DFT results

| compound | space group | functional | remark | enthalpy of mixing ΔH$_{mix}$ from the P-3m1 end members Ba$_2$SnTe$_3$ and Sr$_2$SnTe$_3$ [meV atom⁻¹] |
|---|---|---|---|---|
| BaSn$_2$Sr$_3$Te$_6$ | Cm | HSE06 hybrid DFT | doubtful: it includes the strain energy of another functional's geometry | 2.701 |